1. ScGa2Al2N5 (space group R3m, #160), biaxially strained by +1% in the (0001) plane, cell otherwise fixed: evGW0@r²SCAN calculated E_gap 3.85 eV